Computed values

## one Zn atom on free-standing graphene with a Stone-Wales defect
r2SCAN+rVV10 results
remark: not checked against measurements
out-of-plane migration barrier through the layer from the landing site: 5.70 eV

## one tantalum atom on an unsupported 1H-WS2 monolayer with two neighbouring sulfur vacancies on the upper side
HSE06+rVV10 on r2SCAN+rVV10 geometries results
remark: not checked against measurements; from below, a trap on the path costs more to leave; the highest hop lies on one face, not in the crossing; assumes that the spin changes freely
through-layer migration barrier for an atom landing on the upper face, relative to its landing site: 4.65 eV
permeation barrier through the sheet from the lower side, relative to the adsorption site where the atom lands: 1.18 eV